Simulation summary

According to PET-MAD-S 1.6 (machine-learned potential), In2LaPd4 [I4/mmm] has a volume of 19.2 Å³ per atom. At the SevenNet-0+D3(BJ) (machine-learned potential) level, F6NO2P [C2/m] shows a volume of 12.2 Å³ per atom. According to vdW-DF-cx, BeCd3S2Se2 [R3m] has a volume of 23.9 Å³ per atom. At the rMS-RPBEl level, Nb3W5 [Im-3m] shows a volume of 16.4 Å³ per atom.